Computed values

| formula | symmetry | system | functional | remark | result |
|---|---|---|---|---|---|
| tetragonal BaAuAl₆ | P4/mmm | Sn-for-Al substitution (5-fold site), 1 in 24 | SevenNet-l3i5 (machine-learned potential) | - | substitution energy -0.28 eV |
| tetragonal TiPd₅Sb | P4/mmm | neutral Pd-on-Sb antisite defect, 28-atom cell | r2SCAN+D3(BJ) | - | density of states within about 0.4 eV of the Fermi level 0.268 states/eV per atom |
| orthorhombic Ag₂GeTe₃ | Cmc2₁ | - | r²SCAN | - | formation energy -0.09 eV per atom |
| TaNbRu | Fmm2 | - | HSE06 | - | shear modulus (Hill average) 83.38 GPa; Young's modulus (Hill average) 225.1 GPa; energy of mixing from Ta2Ru and Nb2Ru in the I4/mmm structure -3.971 meV/atom; Poisson's ratio (Hill average) 0.350; longitudinal speed of sound in a polycrystal 5.332 km/s; transverse speed of sound in a polycrystal 2.564 km/s |
| tetragonal LiSr₂RuO₆ | I4/m | - | HSE06 | doubtful: it includes the strain energy of another functional's geometry | formation energy -1.77 eV per atom |
| trigonal PtNi₃Si₅ | P3m1 | - | HISS | - | density of states within about 0.4 eV of the Fermi level 0.224 states/eV per atom |
| Sr4MoVO8 | Cmmm | - | r²SCAN | - | lattice constant a 5.473 Å; lattice constant b 12.76 Å; lattice constant c 5.469 Å |
| tetragonal Zr₂Al₃ | P4/m | (110)-oriented surface, 18.7 Å film | PBEsol | - | work function 3.70 eV |
| tetragonal ZnTiN₂ | I4̄2d | neutral Zn-on-Ti antisite defect, 40-atom cell | AM05 | - | net spin moment of the cell 2 μB; largest spin moment on one atom 0.238 μB |
| trigonal Sc₃Pd₂Ni | P3̄m1 | (101̄0)-oriented surface, 11.8 Å film | SG4 | - | computed band gap 0.00 eV |
| trigonal InGa₂TeSe₂ | P3m1 | neutral Ga vacancy (next to 1 In and 3 Te), 48-atom cell | r2SCAN+D3(BJ) | - | mean outward shift of the defect site's first shell of neighbours -0.544 Å; largest shift of a host atom 1.019 Å |
| monoclinic Cd₄Pt₄SiGe₃ | Pm | - | PBEsol | - | volume 17.2 Å³ per atom |
| monoclinic InGa₅PAs₅ | Pm | Cd-for-Ga substitution (site 4 of 5), 1 in 10 | HSE06 | doubtful: it includes the strain energy of another functional's geometry | substitution energy 1.51 eV |
| Sr₂Sn₂Bi | - | (110) surface slab, about 9 Å thick (on the ordered crystal's own axes), with Cd for the outermost Sn | r²SCAN | doubtful | density of states within about 0.2 eV of the Fermi level 0.532 states/eV per atom |
| AgBS2 | - | (001) film, about 9 Å thick (on the ordered crystal's own axes), with O for the outermost S | HSE12 | - | ionization energy 7.12 eV |
| In2Al3P2As3 | Cm | - | LDA | - | computed widest gap near the Fermi level 1.056 eV; computed gap between filled and empty levels 1.056 eV |
| tetragonal Y₅SnSe₄ | I4/m | - | SevenNet-0 (machine-learned potential) | without LO-TO splitting | highest zone-center phonon 200 cm⁻¹ |
| orthorhombic Fe₃Co₂Ni₇ | Pmmm | - | MACE-MPA-0 (machine-learned potential) | - | formation energy -0.07 eV per atom |
| orthorhombic BeCdSi₂P₄ | Ama2 | - | optB86b-vdW | - | density of states within about 0.4 eV of the Fermi level 0.137 states/eV per atom |
| rhombohedral Na₂TiTeO₆ | R3̄ | - | MACE-MPA-0 (machine-learned potential) | without LO-TO splitting | highest zone-center phonon 785 cm⁻¹ |
| monoclinic La₈Sb₂Te₄SeS | C2/m | - | LDA | doubtful: it includes the strain energy of another functional's geometry | formation energy -1.64 eV per atom |
| In4Au3SnBi | P3m1 | Pb substituting for In (site 2 of 4), 1 in 16 | r²SCAN | - | density of states within about 0.4 eV of the Fermi level 0.340 states/eV per atom |
| tetragonal RhPd₈ | I4/mmm | - | PET-OMat-S (machine-learned potential) | - | shear modulus (Hill average) 48.69 GPa; Young's modulus (Hill average) 132.5 GPa; elastic constant C11 242.5 GPa; elastic constant C12 92.37 GPa; elastic constant C13 140.3 GPa; elastic constant C33 192.6 GPa |
| Pd2TeSe2S | P21 | - | rev-vdW-DF2 | doubtful: it includes the strain energy of another functional's geometry | formation energy -0.22 eV per atom |